DFT results

At the HSE06 hybrid DFT level, the (100) surface of AgTaO3 (P4/mbm) (8.3 Å film) shows an E_surf of 1.02 J m-2.
At the HSE06 hybrid DFT level, the CaRhAsF(100) surface (P4/nmm, No. 129) (10.0 Å thick film) (remark: doubtful: it includes the strain energy of another functional's geometry) shows an E_surf of 0.74 J m-2.
According to r2SCAN meta-GGA, the Co6BSn2(111) surface (Fm-3m, No. 225) (4.3 Å thick film) has an E_surf of 1.26 J m-2.
According to DFT-LDA, the MgZn2Te3(010) surface (Cc, No. 9) (13.2 Å thick film) (remark: doubtful: it includes the strain energy of another functional's geometry) has an E_surf of 0.41 J m-2.
At the MACE-MPA-0 (machine-learned potential) level, the IrRhZnSn(110) surface (F-43m, No. 216) (11.0 Å thick film) shows an E_surf of 1.15 J m-2.
At the SevenNet-0 (machine-learned potential) level, the MgZr4Rh5(101) surface (P4/mmm, No. 123) (12.7 Å thick film) shows an E_surf of 1.75 J m-2.
According to r²SCAN+rVV10, the Pd5Al6(010) surface (C2/m, No. 12) (12.6 Å thick film) (remark: doubtful: it includes the strain energy of another functional's geometry) has an E_surf of 1.59 J m-2.
At the DFT-LDA level, the IrRhNi2Al4(11-20) surface (R-3m, No. 166) (10.4 Å thick film) (remark: doubtful: it includes the strain energy of another functional's geometry) shows an E_surf of 1.82 J m-2.
At the r²SCAN+D3(BJ)-ATM level, the (11-20) surface of VGe2 (P6222) (8.7 Å film) shows an E_surf of 1.56 J m-2.
At the r²SCAN+rVV10 level, the (101) surface of MgY3Ir2 (P4/mmm) (9.9 Å film) shows an E_surf of 1.72 J m-2.
According to r²SCAN+D3(BJ), the CaAg2ZnF8(010) surface (C2/m, No. 12) (6.9 Å thick film) has an E_surf of 0.54 J m-2.
According to PET-OMat-S (machine-learned potential), the (10-10) surface of ZrPd4Al3 (R-3m) (6.3 Å film) has an E_surf of 1.47 J m-2.
At the r²SCAN+rVV10 level, the wurtsalt ZnZrN2(11-20) surface (4.9 Å thick film) shows an E_surf of 1.92 J m-2.
According to DFT-LDA, the La2ScInO6(010) surface (P21/c, No. 14) (5.7 Å thick film) (remark: doubtful: it includes the strain energy of another functional's geometry) has an E_surf of 1.32 J m-2.
According to r²SCAN+D3(BJ)-ATM, the Ba4N2HBr(11-20) surface (R-3m, No. 166) (6.0 Å thick film) has an E_surf of 0.67 J m-2.
At the r²SCAN+SOC level, the Nb2CuC MAX phase(11-20) surface (4.7 Å thick film) (remark: doubtful: it includes the strain energy of another functional's geometry) shows an E_surf of 2.41 J m-2.
According to DFT-LDA, the Sc5SiTe4(100) surface (I4/m, No. 87) (18.2 Å thick film) (remark: doubtful: it includes the strain energy of another functional's geometry) has an E_surf of 0.97 J m-2.
At the BEEF-vdW level, the Pd8AuSn6(0001) surface (R-3, No. 148) (10.9 Å thick film) (remark: doubtful: it includes the strain energy of another functional's geometry) shows an E_surf of 0.58 J m-2.
At the DFT-LDA level, the ζ-Fe2N-type CV2(110) surface (10.6 Å thick film) (remark: doubtful: it includes the strain energy of another functional's geometry) shows an E_surf of 3.57 J m-2.
According to HSE06 hybrid DFT, the La2STe2(010) surface (Cmc21, No. 36) (8.8 Å thick film) has an E_surf of 0.72 J m-2.
At the DFT (PBEsol) level, the (100) surface of La6ZnIn (I4/mmm) (7.9 Å film) shows an E_surf of 0.79 J m-2.
According to PET-OMat-S (machine-learned potential), the Ca6Mg2N(111) surface (Fm-3m, No. 225) (11.8 Å thick film) has an E_surf of 0.39 J m-2.
At the Stillinger-Weber (force field) level, the Cd2HgS2Se(100) surface (Cmc21, No. 36) (6.3 Å thick film) shows an E_surf of 0.89 J m-2.
At the r2SCAN meta-GGA level, the ordered PbSe0.5Te0.5(010) surface (C2/m, No. 12) (4.4 Å thick film) shows an E_surf of 0.21 J m-2.